Computed values

HISS run on O vacancy with 2 added H atoms near the monoclinic HfO2(001)/amorphous SiO2 interface, 6.2 Å into the amorphous SiO2 from interface 1 (remark: one site in one model; shallow levels aren't counted; the passivant doesn't stay bonded at the defect; includes a wider rearrangement of the stack) finished: stable charge with the Fermi level at the VBM of monoclinic HfO2 = 4 e, stable charge with the Fermi level at the CBM of monoclinic HfO2 = 0.00 e